Simulation summary

CoFe14Pt in Pm-3m, neutral Co-on-Fe antisite defect (site 1 of 3), simulation box of 32 atoms | r²SCAN | average outward displacement of the defect's nearest neighbors: -0.017 Å | max. displacement of host atoms: 0.018 Å
strontium zincate in P3121 | HISS | electron band mass: 0.40 m_e
B2 MnNi, Pb incorporated on the Mn sublattice, substitution level 1/16 | vdW-DF-cx (remark: doubtful: it includes the strain energy of another functional's geometry) | substitution energy: 1.06 eV
Hf4Rh3Ru in I4/mmm, (100) slab, film thickness 11.3 Å | r²SCAN | E_vac − EF: 4.22 eV
Pb2CdS3 in Cmcm, (001) surface, 11.7 Å film | HSE12 | calculated bandgap energy: 2.10 eV
Ga3B2P5 in R3m | r²SCAN | a-axis lattice constant: 3.602 Å | lattice parameter c: 44.67 Å
beta-zinc molybdenum oxide, Si incorporated on the Mo sublattice, substitution level 1/4 | HSE | a-axis lattice constant: 4.669 Å | lattice parameter b: 5.724 Å | lattice parameter c: 4.839 Å | mean dopant-site bond length (CN = 4): 1.765 Å | volume change per atom: -2.177 %
CaCuMg3Se5 in Imm2 | PET-MAD-S 1.6 (machine-learned potential) | average volume per atom: 21.0 A^3/atom
LaPdIn2, (001) film, about 11 Å thick | HISS | calculated bandgap energy: 0.00 eV
Ba2Bi in I4/mmm, (100) surface, 10.4 Å film | GGA-PBEsol | surface energy γ: 0.40 J/m^2
BiSb3Y4 in Pm-3m, neutral Sb-on-Bi antisite defect, relative to the pure elements, supercell of 32 atoms | r²SCAN | formation energy: -0.58 eV
C3NNb2Ti2 in R-3m | r2SCAN+SOC | density of electronic states g(E) within roughly 0.2 eV on either side of the Fermi level: 0.328 states/eV per atom
K2PRb in Fm-3m | r2SCAN+SOC | calculated bandgap energy: 1.51 eV
MgZn2 in C2/c, (001) surface, 12.1 Å film | r²SCAN | nearest-neighbor distance averaged over all atoms: 2.725 Å | extent of the slab's atomic coordinates along the surface normal: 9.973 Å | separation of the closest pair of atoms: 2.699 Å
AgPd2W in P4/mmm | r²SCAN | density of electronic states g(E) within roughly 0.4 eV on either side of the Fermi level: 0.519 states/eV per atom
Nb5RhTa2 in I4/mmm, neutral Ta vacancy, relative to the pure elements, supercell of 32 atoms | DFT-LDA (remark: doubtful: it includes the strain energy of another functional's geometry) | formation energy: 3.83 eV
AgPtCuAl5 in Cmcm | MS-B86bl (remark: doubtful: it includes the strain energy of another functional's geometry) | E_f: -0.28 eV atom⁻¹
CuLi5O4, thin (100)-oriented layer, thickness ≈ 10 Å, indices referred to the ordered cell, Na substituted for the outermost Li | rev-vdW-DF2 | E_vac − E_CBM: 1.37 eV
GeSbTe3 in P21/m | DFT-LDA (remark: doubtful) | density of electronic states g(E) within roughly 0.2 eV on either side of the Fermi level: 0.570 states/eV per atom
Co2Pt in Pnma | PBEsol+DMFT | largest long-lived d-shell local moment in the paramagnetic state: 1.150 Bohr magnetons | highest instantaneous on-site magnetic moment of the d electrons: 1.756 Bohr magnetons | quasiparticle mass enhancement: 2.811
CrN4Ti3 in Pmmm, neutral N vacancy (site 3 of 3), simulation box of 32 atoms | GGA-PBEsol | density of electronic states g(E) within roughly 0.4 eV on either side of the Fermi level: 0.456 states/eV per atom | spin polarisation near the Fermi level: -0.78 % | maximum atom-resolved spin moment: 1.912 Bohr magnetons
NiRuScSi2 in I-4m2, (100) slab, film thickness 7.7 Å | HSE12s | density of electronic states g(E) within roughly 0.2 eV on either side of the Fermi level: 0.435 states/eV per atom
akimotoite (magnesium metasilicate) in R-3, As incorporated on the Mg sublattice, substitution level 1/8 | rev-vdW-DF2 | total spin moment per cell: 0.999 Bohr magnetons | maximum atom-resolved spin moment: 0.377 Bohr magnetons
N7NbTi4Zr2 in R-3m | TM | density of electronic states g(E) within roughly 0.4 eV on either side of the Fermi level: 0.402 states/eV per atom